Calculated properties

Within r2SCAN+rVV10, IrSF in P3m1 is found to have an exfoliation energy of 26.2 meV/Å², a layer exfoliation energy (ΔE_exf) of 85 meV/atom, a vacuum potential jump across the isolated layer of 0.94 eV and a monolayer thickness t (top to bottom atomic plane) of 2.32 Å.

Within r2SCAN+rVV10 with HSE06 band edges, Te2SO7 in Pmn21 is found to have a Fermi-level limit for hole doping measured upward from the top of the valence band of 0.98 eV.

Within r²SCAN, olivine-type calcium thiosilicate (010) (a half layer of Ca termination above S) is found to have a mean surface excess energy per unit area of 0.65 J/m2, a position of filled surface states above the valence band edge of 0.71 eV and an isotropic part of the mean tensile surface stress of 0.2 N/m.

Within HSE06, a defect pair of substitutional C on the P site and substitutional C on the P site in indium phosphide (InP) is found to have an association energy (> 0 is attractive) for Fermi level at the valence band maximum of 2.85 eV, an association energy (> 0 is attractive) for Fermi level in the middle of the gap of 0.15 eV and an association energy (> 0 is attractive) for Fermi level at the conduction band minimum of -0.38 eV.

Within r²SCAN, Mn5SiB2 (110) in I4/mcm (B termination above Mn4B2) is found to have a work function Φ of 4.74 eV.

Within HSE06, the (100) surface of SrMo3O6(PO4)2 in P21/m (ending in Sr over O, from the bulk band edges) is found to have a VBM depth below vacuum of 4.68 eV.

TbHoO2Br2 in P4mm was studied in r2SCAN+rVV10, where its volume per atom equals 19.9 Å³ per atom.

Substitutional Tm on the Ag site in kesterite Ag2ZnGeSe4 (site 2c at 0 0.5 0.25, in the growth that favours it most) was studied in r2SCAN with HSE06 band edges (remark: further charges may be stable), where its ΔEf(q = +2) with the Fermi energy at the VBM equals 0.50 eV, its ΔEf(q = +1) with the Fermi energy at the VBM equals 1.56 eV and its ΔEf(q = 0) with the Fermi energy at the VBM equals 2.58 eV.

A defect pair of substitutional Sn on the Ge site and an O interstitial in zinc-blende Si0.5Ge0.5 (an ordered alloy) was studied in HSE06 (remark: Sn_Ge–O_i(0) can rearrange into a lower defect; shallow levels aren't counted), where its equilibrium charge state over the whole gap equals 0 e.

Substitutional Dy on the Sr site in SrCuSbOSe2 in P21/m (in the growth that favours it most) was studied in r2SCAN with HSE06 band edges, where its defect formation energy at mid-gap equals 1.31 eV.

Cd vacancy in MgCd3Te4 in I-42m (site 4d at 0 0.5 0.25, in the growth that favours it most) was studied in r2SCAN+rVV10 with HSE06 band edges (remark: further charges may be stable), where its defect formation energy at mid-gap equals 1.33 eV.

Experiment gives BaSe (cubic, Fm-3m) an ionisation energy of 4.7 eV (298 K, photoelectric threshold). B1 barium selenide (110) (BaSe termination above BaSe, from the bulk band edges) was studied in HSE06, where its VBM depth below vacuum equals 4.87 eV.

Within PBE0, Mg on Hf's site next to W on Hf's site in monoclinic HfO2 in P21/c is found to have a (0/−1) thermodynamic transition level above the valence band edge of 3.67 eV, a (−1/−2) thermodynamic transition level above the valence band edge of 4.38 eV and a (−2/−3) thermodynamic transition level above the valence band edge of 5.75 eV.

Within PBE0, F on O's site next to a vacancy of O in wurtzite ZnO in P63mc is found to have an association energy (> 0 is attractive) for F_{O}• + V_{O}•• → (F_{O}–V_{O})••• of -0.82 eV and an association energy (> 0 is attractive) for F_{O}• + V_{O}× → (F_{O}–V_{O})• of 0.06 eV.

A defect pair of substitutional Cl on the S site and substitutional Ta on the W site in 2H-tungsten disulfide was studied in HSE06 (remark: shallow levels aren't counted), where its equilibrium charge state over the whole gap equals 0 e.

A Sm-on-Na antisite in Na3SmBr6 in R-3 (site 6c at 0 0 0.31) was studied in r2SCAN+rVV10 with HSE06 band edges (remark: 4f levels left out), where its (+2/+1) thermodynamic transition level above the valence band edge equals 3.38 eV, its (+2/+1) thermodynamic transition level below the conduction band edge equals 2.21 eV, its (+1/0) thermodynamic transition level above the valence band edge equals 4.64 eV, its (+1/0) thermodynamic transition level below the conduction band edge equals 0.95 eV, its (0/−1) thermodynamic transition level above the valence band edge equals 5.41 eV and its (0/−1) thermodynamic transition level below the conduction band edge equals 0.18 eV.

Within HSE06, the (0001) surface of Mg2Ga2Se3S2 in P-3m1 (ending in Se over Ga, from the bulk band edges) is found to have a conduction band minimum below the vacuum level of 3.75 eV.

Within r2SCAN with HSE06 band edges, Ca vacancy in CaZn(CO3)2 in R-3 (in the growth that favours it most) is found to have a defect formation energy at mid-gap of 0.47 eV.

Within r²SCAN, the (10-14) surface of KScO2 in R-3m (ending in O over KSc) is found to have a position of filled surface states above the valence band edge of 0.16 eV and a mean in-plane tensile surface stress of 1.4 N/m.

LaPdIn2 (001) in Cmcm (In termination above In) was studied in r²SCAN, where its work function Φ equals 4.08 eV.

Within HSE06, the (10-12) surface of DyAl3Cl12 in P3112 (ending in Cl over 2 Cl, from the bulk band edges) (remark: 4f levels left out) is found to have a VBM depth below vacuum of 9.03 eV.

The (110) face of thortveitite (scandium disilicate) (2 O termination above Sc, from the bulk band edges) was studied in HSE06, where its conduction band minimum below the vacuum level equals 2.30 eV.

Tl2Fe3S4 (123) in Ibam (2 Fe termination above Fe, from the bulk band edges) was studied in r²SCAN, where its VBM depth below vacuum equals 4.32 eV.

Within r2SCAN+rVV10, a random solid solution of Mg0.886Hg0.114Te in F-43m is found to have an average Hg–Te nearest-neighbor distance of 2.84 Å and an average Mg–Te nearest-neighbor distance of 2.79 Å.